Computed values

Hf5ZrN6 (space group R32), neutral N interstitial, 48-atom cell
functional: DFT (r2SCAN)
displacement d_max of the most displaced host atom: 0.669 Å